| compound | space group | system | functional | remark | result |
|---|---|---|---|---|---|
| cubic HfC | Fm3̄m | fixed TiC cell | DFT-PBEsol | without LO-TO splitting | ω_max(Γ) 650 cm⁻¹ |
| SrPbPBr | - | sheet, on the lattice of SrPbPI | DFT-PBEsol | - | average nearest-neighbor distance ⟨dNN⟩ 2.898 Å; geometric thickness (center to center of the outermost atoms) 4.945 Å; ⟨d⟩ from the Br site to its 3 NNs 2.986 Å |
| tetragonal Rb₂HgF₄ | I4/mmm | under an applied pressure of 1.5 GPa | DFT (r2SCAN) | - | conduction-band effective mass 0.61 m_e |
| V3Hf2Ta3C8 | Pm | +2% biaxial strain in the (100) plane | DFT-PBE | - | electronic DOS in a window of about ±0.4 eV centered on the Fermi energy 0.479 states/eV per atom; avg. in-plane stress (+ = tension) 11.46 GPa |